amorphous InGaZnO4 of low density (5.53 g/cm³), O atom (bonded to 1 Ga and 2 Zn; 2.76 Å from the defect) at interstitial H (charge +1; as a hydroxyl; nearest metals Ga at 2.3 Å, Ga at 2.3 Å, Zn at 2.5 Å, In at 2.9 Å and In at 3.0 Å) by r²SCAN (remark: such values missed their lab check; a learned potential made the glass; includes a lasting rearrangement of the glass) => C_Q(¹⁷O) 4.94 MHz, asymmetry parameter of the nuclear quadrupole interaction 0.79